Calculated properties

| crystal | symmetry | system | method | remark | E_vac − EF [eV] |
|---|---|---|---|---|---|
| monoclinic HfNb2S8Ta | C2/m, #12 | 2D form, 1 monolayer | r²SCAN+D3(BJ) | - | 5.6 |
| BiScZr | - | (001) slab, around 8 Å in thickness, indices relative to the ordered structure's axes, outermost Sc exchanged for Hf | LDA | - | 3.8 |
| Pd2S2Y7 | - | (010) slab, ~15 Å thick, indexed on the ordered crystal's axes | GGA-PBEsol | - | 3.7 |
| tetragonal AuIn2Pd | P4/mmm, #123 | (110)-oriented surface, 9.4 Å thick film | GGA-PBEsol | doubtful: the k-mesh, or the interpolation on it, may be too coarse | 4.5 |
| monoclinic LaRh9Sc2 | C2/m, #12 | (100)-oriented surface, 12.6 Å thick film | r²SCAN | - | 4.3 |
| orthorhombic AuBaSn | Imm2, #44 | (100)-oriented surface, 9.9 Å thick film | GGA-PBEsol | - | 3.1 |
| orthorhombic Al2B2Fe3 | Cmmm, #65 | (110)-oriented surface, 8.5 Å thick film | optB88-vdW | - | 4.6 |
| hexagonal PdSnU | P63/mmc, #194 | (10-10)-oriented surface, 4.3 Å thick film | GGA-PBEsol | - | 4.6 |
| Au4CuGa | Cmmm | (100) surface, 8.3 Å film | GGA-PBEsol | doubtful | 4.9 |
| Pt5Cu | Cmmm | (010) surface, 17.4 Å film | r²SCAN | - | 5.6 |
| monoclinic Hf2N3Ti2 | C2/m, #12 | (001)-oriented surface, 10.1 Å thick film | r²SCAN+rVV10+SOC | - | 3.6 |
| orthorhombic Co3FeGe | Cmcm, #63 | (001)-oriented surface, 4.0 Å thick film | r²SCAN+rVV10 | - | 4.6 |